Calculated properties

formula & space group & case & method & remark & result \\
\hline
the reaction SiBrI3* → SiI3* + Br* on Si-terminated ZrSi2(021) (axes c < a < b) & - & - & harmonic transition-state theory on rev-vdW-DF2 & this method missed its lab check on barriers; an adsorbed state has a lower form, perhaps behind a barrier; the surface itself rearranges; only an estimate, as no saddle converged & log10(kf/s⁻¹) at 200 °C 11.2; log10(kf/s⁻¹) at 300 °C 11.2; log10(kf/s⁻¹) at 400 °C 11.3 \\
monoclinic (P21/c) ZrO2 with Sn on 6.25% of the cation sites & - & clamped to the polar phase's (111) plane at -2% biaxial strain, in its own lowest orientation, one quasi-random Zr30Sn2O64 cell & DFT (r2SCAN) & not checked against measurements; the monoclinic phase is strongly distorted & energy relative to the polar o-phase (Pca2_1) film -18.9 meV per formula unit \\
bare amorphous Al2O3 & - & one impact of a neutral 25 eV Ar atom, incident along the normal, aimed at a point 0.1 Å from the highest Al atom, on a line that passes 0.10 Å from Al 0.5 Å below the top and 1.69 Å from O at the top, slab at 0 K, depths below the host's highest atom, negative above it & r2SCAN molecular dynamics & one trajectory, not a mean; a learned potential made the glass & projectile depth position (t = 1.2 fs) -3.37 Å; projectile depth position (t = 7.1 fs) -2.72 Å; projectile depth position (t = 13 fs) -2.07 Å; projectile depth position (t = 19 fs) -1.42 Å; projectile depth position (t = 25.9 fs) -0.83 Å; projectile depth position (t = 27.4 fs) -0.76 Å \\
a 3-atom Rh cluster on bare IrO2(110) & - & lowest form found, unreacted with the surface & r2SCAN+rVV10 & this method missed its lab check; may include a change of the surface itself; a much lower form may have been missed; the heaped form may be barely stable, or a saddle; the thin slab distorts & binding energy per atom relative to isolated adatoms (positive = bound) 0.52 eV; E_detach (one atom to an isolated adatom) 0.56 eV; formation energy per atom relative to the bulk metal 1.31 eV; binding energy per atom relative to free atoms (positive = bound) 4.48 eV \\
a-SiO2 surface, OH coverage 4.1 nm⁻² & - & etch step (*O)SiF3 + HCl(g) + H2O(g) → *OH + H2O(g) + SiClF3(g) (HCl breaking the last Si-O back bond, with H2O as the proton's relay; once the site has reacted with 2 HF), at a site where one Si atom starts bonded to F at 1.56, F at 1.57, F at 1.57, O at 1.60 Å, 1.45 nm² cell & rev-vdW-DF2//r2SCAN+rVV10 & r2SCAN+rVV10 missed its lab check on barriers; one patch of a glass that a learned potential made; one site of one small amorphous model; the surface is metastable, as it has a lower form & activation energy from the adsorbed state 0.92 eV; energy of the TS referenced to the separated reactants 0.00 eV; reverse activation energy from the adsorbed products 0.34 eV; overall activation energy with desorption included, taken as the largest climb from any state to a later one 1.17 eV \\
thermal ALD of ScSi on Sc/Si-terminated ScSi(010) (axes c < a < b) from Sc(acac)3, then SiHCl3, then H2 & - & doses: 10 Pa for 2 s then 100 Pa for 10 s then 100 Pa for 10 s, with 5 s purges, acac: acetylacetonate & a mean-field microkinetic model on RPBE//rev-vdW-DF2 (worse than guessing on published processes) & this model missed its lab check; the model has no silicide that is richer in Si; the precursor already loosens a ligand as it lands; the model has no sink for the precursor's carbon, so any that stays limits growth; some by-products' volatility is assumed; saturation is unsure, as dense layers rebuild the surface; no growth of ScSi, with solid Sc2O3 favoured; that may be false, as this functional puts deposition too far uphill & net number of Sc atoms deposited per unit area per cycle at 400 °C 0.00 atoms/nm² \\
F on O's site in amorphous InGaZnO4 & - & at an O site originally bonded to Ga at 1.84 Å, Ga at 1.88 Å, Zn at 2.03 Å, Fermi level at the conduction band minimum, against ½F2 and ½O2 & HSE06 (relaxed in HSE06) & a learned potential made the glass; not checked against measurements; one site in one model; includes a lasting rearrangement of the glass & E_f (q = +1) -0.71 eV \\
dissociative electron attachment to gas-phase Si(NiPr2) giving NiPr2⁻ and Si & - & - & CCSD(T)//ωB97X-D3(BJ) & not checked against measurements & thermochemical reaction threshold ΔE(0 K) 3.06 eV \\
gas-phase silylation Co(tmeda)Cl2 + SiHCl3 → Co(SiCl3)(tmeda)Cl + HCl & - & tmeda: tetramethylethylenediamine & PW6B95-D3(BJ)//ωB97X-D3(BJ) & not checked against measurements & enthalpy change from reactants to products at 298 K 96.6 kJ mol⁻¹ \\
zinc-blende ZnSe & F-43m & N on Se's site next to a vacancy of Se, charge -1 & DFT (r2SCAN) & - & Q_Zn (Bader, single atom at r = 1.6 Å from the defect centre) 0.88 e; q_Bader(Zn) averaged over 2 atoms 2.8 Å from the defect center 0.92 e; q_Bader(Zn) averaged over 2 atoms 2.9 Å from the defect center 0.57 e; q_Bader(Se) averaged over 2 atoms 3.2 Å from the defect center -0.82 e; Q_Zn (Bader, single atom at r = 3.7 Å from the defect centre) 0.53 e; Q_Zn (Bader, single atom at r = 3.9 Å from the defect centre) 0.90 e \\
elementary step AlH(CH3)2* → AlH(CH3)* + CH3* on the Al/Ir termination of IrAl(110) in the presence of 15.6 preadsorbed Ir atoms/nm² & - & 1.02 nm² cell & harmonic transition-state theory on r2SCAN+rVV10//rev-vdW-DF2 & the same calculation in rev-vdW-DF2 missed its lab check on clean surfaces' barriers; a bond is so stretched that an adsorbate may be little more than its pieces; a pose with a barely broken bond is lower; an adsorbed state may be short-lived; it may split as it lands; further bonds break past the saddle & log10(kf/s⁻¹) at 200 °C 9.3; log10(kf/s⁻¹) at 300 °C 9.9; log10(kf/s⁻¹) at 400 °C 10.3 \\
bare Rh(111) & - & ordered monolayer of the thiol C12H23F3S (R-SH → RS* + ½ H2, R = 12,12,12-trifluorododecyl), 3.22 molecules per nm², 1 per cell & rev-vdW-DF2 & this kind of calculation missed its lab check & ML thickness (top atom of uncoated substrate to top atom of film, leaving out H) 11.7 Å \\
gaseous AlMe3(NH3) & - & name: amminetrimethylaluminium & G0W0@ωB97X-D3(BJ)//ωB97X-D3(BJ) & not checked against measurements & binding energy of occupied level 2 counted down from the HOMO, degenerate levels counted once 11.3 eV; binding energy of occupied level 3 counted down from the HOMO, degenerate levels counted once 12.9 eV; binding energy of occupied level 4 counted down from the HOMO, degenerate levels counted once 13.2 eV; binding energy of occupied level 5 counted down from the HOMO, degenerate levels counted once 14.9 eV; binding energy of occupied level 6 counted down from the HOMO, degenerate levels counted once 18.6 eV; binding energy of occupied level 7 counted down from the HOMO, degenerate levels counted once 21.1 eV \\
surface reaction HCHO* → HCO* + H* over Mo(110) in the presence of 2.3 adsorbed acac groups per nm² & - & 1.75 nm² cell, acac: acetylacetonate & optB88-vdW//rev-vdW-DF2 & not checked against measurements; the layer rearranges into a higher form than its reference, and a lower one may exist; the layer has a lower arrangement that the search missed & energy of reaction with all species adsorbed separately -0.50 eV \\
hydroxylated hexagonal La2O3(0001) surface at a coverage of 10.0 OH nm⁻² & - & C atom (in C7H11HfN; bonded to 3 H and N; one of 2 alike) of the adsorbed product of the step O-H* + O-Hf(C5H5)(NMe2)2* → (O)2Hf(C5H5)(NMe2)* + HNMe2 (earlier: HfCp(NMe2)3 binds at O-H and loses NMe2 as HNMe2), coverage 0.83 per nm² & HSE06 ΔSCF on r2SCAN+rVV10 geometries & its lab check passed, but had no case like this; one of several forms of this termination; the surface is metastable, as it has a lower form; the product may have lower forms; a little less sure, as it converged slowly & C 1s core ionization energy (relative to the vacuum level of the surface with no adsorbate, calibrated using one experimental peak) 289.87 eV \\
zinc telluride (ZnTe) & - & As substitutional on Zn, charge +1, no free-carrier scattering, 1e20 defects/cm³ & HSE06 (partly with r2SCAN force constants) + T-matrix and Boltzmann transport & the same calculation in r2SCAN missed its lab check on dopants that give free carriers; from a small supercell, whose images affect the defect strongly & mean inverse phonon lifetime at 0.5 THz from the defect mass difference alone 0.00055 ns⁻¹; mean inverse phonon lifetime at 1 THz from the defect mass difference alone 0.017 ns⁻¹; mean inverse phonon lifetime at 1.5 THz from the defect mass difference alone 0.30 ns⁻¹; mean inverse phonon lifetime at 2 THz from the defect mass difference alone 0.48 ns⁻¹ \\
H adsorbed on clean Au(100), coverage 23.8 nm⁻² & - & removal of one surface atom as AuH2(g), 1.34 nm² cell & r2SCAN+rVV10 & not checked against measurements; a rebuilt layer, which a real surface needn't reach; an upper bound & removal energy at the easiest site found, with any ligands taken from the surface 2.71 eV \\
bare Ni(111) surface & - & ordered monolayer of the amine C18H39N (R-NH2 → RNH2*, R = octadecyl), 3.85 molecules per nm², 1 per cell & r2SCAN+rVV10 on rev-vdW-DF2 geometries & not checked against measurements & average reaction energy per adsorbate (uncoated surface and gas as reference, negative = favourable) -2.35 eV; work function of the bare surface 5.00 eV \\
rhodium aluminide (RhAl) & Pm-3m, No. 221 & vacancy-mediated migration of Ta, on Rh's site, paired with a vacancy of Rh & PBEsol on r2SCAN geometries & not checked against measurements; an upper bound; activation energies built on it missed their lab check & Em (3D) 3.61 eV; highest saddle-point energy for solute jumps, relative to the most stable solute–vacancy pair 2.85 eV \\
the first transition state in the aqueous cleavage of the Si-Ge bond of Si(OH)3-GeH3 (a cluster model of SiGe) by NH2O⁻ & - & 3 further explicit waters, etchant at 1 mol/L, associative path; at this point: Si-O forms & ωB97M-V/SMD//B3LYP-D4 & - & Wiberg bond index of the Si–Ge bond to the leaving group 0.84; IAO charge on the central Si atom 1.57 e; IAO atomic charge on the departing Ge atom 0.09 e; forming-bond Si–O Wiberg index 0.23 \\
O interstitial near the amorphous Al2O3/amorphous InGa3Zn2O8 interface & - & 4.4 Å into the amorphous InGa3Zn2O8 from interface 1, bonded to 1 In + 2 O at charge +2, bonded to 1 Ga + 1 In + 1 Zn at charge -2 & hybrid DFT (HSE06) & one site in one model; a metastable level; the defect moves or rebonds away from this site; its depth differs with its charge; this method missed its lab check; includes rebonding & Franck–Condon (vertical) transition level from charge -1 to -2, above Ev of a-InGa3Zn2O8 2.91 eV; structural relaxation energy after vertical charging, q = -1 to q = -2 1.66 eV; Franck–Condon (vertical) transition level from charge -2 to -1, above Ev of a-InGa3Zn2O8 0.24 eV; structural relaxation energy after vertical charging, q = -2 to q = -1 1.00 eV; offset ΔQ of the potential energy minima in the configuration coordinate diagram, -1/-2 5.2 amu^½ Å \\
initially bare GaN(10-10), after adsorbing 4.1 Cl per nm² & - & reaction Cl(g) → Cl(surface), 0.99 nm² cell & HSE06//r2SCAN+rVV10 & not checked against measurements & mean ΔE_rxn from zero up to this coverage -2.66 eV \\
freestanding 2H-MoS2 (monolayer, 2% biaxial tensile strain) with one adsorbed F atom & - & - & r2SCAN+rVV10 & not checked against measurements & binding energy of the free neutral atom to the sheet (positive if bound) 1.42 eV \\
the aqueous cleavage of the Si-N bond of Si(NH2)3-NH2 (a cluster model of silicon nitride) by HF & - & 4 further explicit waters, etchant at 1 mol/L, associative path & r2SCAN-D4/SMD//B3LYP-D4 & this method missed its lab check; ωB97M-V's Si-N barriers are far below those from measured etch rates & Δ‡G at 25 °C (greatest increase from the reactants or any preceding local minimum) 23.2 kJ mol⁻¹; log10 of the Eyring rate constant per bond (s⁻¹) at 25 °C and 1 M etchant 8.7 \\